{"formula": "Cu2V3", "sg": "I4/mmm", "xc": "PET-OMat-S (machine-learned potential)", "atomic volume [Å³ per atom]": 13}
{"formula": "PbCaF4", "sg": "P4/mmm", "xc": "DFT (r2SCAN)", "formation energy from the elements [eV per atom]": -3.4}